First-principles data

We ran r²SCAN+rVV10 on monoclinic aluminum hydroxide (space group P21/c) and found that its layer thickness between outermost nuclei is 3.95 Å, its layer spacing in the crystal is 4.78 Å and its shortest contact between layers is 1.74 Å. When the (101) surface plane of orthorhombic BaCuV2O7 (space group Pnma) (terminated by 2 O over Cu, V, 2 O and 2 O) is calculated with r2SCAN, the moment within spheres of topmost atoms (Cu) is 0.59 μB.